crystal; space group; method; remark; highest phonon wavenumber at q = 0 (without LO–TO splitting) [cm⁻¹]
TaTiSi; P4/nmm; PET-MAD-S 1.6 (machine-learned potential); without LO-TO splitting; 403
K2CdCl4; C2/m; GGA-PBEsol; without LO-TO splitting; 237
Mo2Ru3Ni; P3m1; PET-OMat-S (machine-learned potential); without LO-TO splitting; 244
Cu3SbTe4; Pmn21; PET-MAD-S 1.6 (machine-learned potential); without LO-TO splitting; 184
Fe4PtPd2Ni3; P4mm; PET-OMat-S (machine-learned potential); without LO-TO splitting; 263
LuYO3; R3c; GGA-PBEsol; without LO-TO splitting; 597
BiY6Se5; C2/m; PET-OMat-S (machine-learned potential); without LO-TO splitting; 213
Y4SiSe3; I4/mmm; GGA-PBEsol; without LO-TO splitting; 321
Co3Fe2Mn2; Imm2; MACE-MPA-0 (machine-learned potential); without LO-TO splitting; 202
NiPd5; P4/mmm; GGA-PBEsol; without LO-TO splitting; 246
Sc5Si2Te2; Cmce; GGA-PBEsol; without LO-TO splitting; 318
FePd3Au; C2/c; EAM (force field); without LO-TO splitting; 212
Cu3Ag; R-3m; EAM (force field); without LO-TO splitting; 259
Au3PdHf2; P4mm; MACE-MPA-0 (machine-learned potential); without LO-TO splitting; 170
Al2V5; C2/m; PET-OMat-S (machine-learned potential); without LO-TO splitting; 358
Ni3CuAl2; P4/mmm; GGA-PBEsol; without LO-TO splitting; 359
SnBa5S6; C2/m; GGA-PBEsol; without LO-TO splitting; 229
GaAlS3; Pnma; GGA-PBEsol; without LO-TO splitting; 431
Ba2Sr3Ca4; C2/m; GGA-PBEsol; without LO-TO splitting; 131
GaCu3Ca2; P63/mmc; GGA-PBEsol; without LO-TO splitting; 220
Bi3Y6TeSe2; C2/m; PET-OMat-S (machine-learned potential); without LO-TO splitting; 171
Bi2In2Ba2P; C2/m; PET-OMAD-S (machine-learned potential); without LO-TO splitting; 284
Co4Pt3; I4/mmm; MACE-MPA-0 (machine-learned potential); without LO-TO splitting; 228
CuPd2Ca2; Immm; PET-OMAD-S (machine-learned potential); without LO-TO splitting; 225
Zn2Ag2Ca; I4/mmm; PET-MAD-S 1.6 (machine-learned potential); without LO-TO splitting; 196
Cu7Ag2; Immm; PET-OMat-S (machine-learned potential); without LO-TO splitting; 242
NbVO4; Pmma; PET-OMat-S (machine-learned potential); without LO-TO splitting; 891
Ba2Ag6As5; I4/mmm; r²SCAN; without LO-TO splitting; 214
Y3PdAl3Si2; P-62m; PET-OMat-S (machine-learned potential); without LO-TO splitting; 311
ZrZn2F8; C2/m; GGA-PBEsol; without LO-TO splitting; 616
Al8Co2Fe; Immm; EAM (force field); "not the ground state; doubtful: it relaxed to a cell whose proportions differ from the given one's by over 8%; without LO-TO splitting"; 293
Ni2TaP2; P-3m1; PET-OMat-S (machine-learned potential); without LO-TO splitting; 396